{"compound": "Br-exchanged hydroxylated monoclinic HfO2(-111) slab with 2.3 terminal and 2.3 bridging OH nm⁻² and 3.1 Br nm⁻² in place of OH", "system": "recoil ejection of Br from the surface, kick along the outward normal to the Br atom, which has 2 Br-Hf bonds to the surface and lies 0.29 Å below the highest atom, 1.31 nm² cell at 0 K, one trajectory after a recoil of 6.028 eV", "method": "r2SCAN molecular dynamics", "force pulling the Br back (at 14.8 fs) [eV/Å]": 1.98, "force pulling the Br back (at 28.3 fs) [eV/Å]": 2.00, "force pulling the Br back (at 44.8 fs) [eV/Å]": 1.64, "force pulling the Br back (at 62.8 fs) [eV/Å]": 1.27, "force pulling the Br back (at 83.8 fs) [eV/Å]": 0.94, "force pulling the Br back (at 106.3 fs) [eV/Å]": 0.68}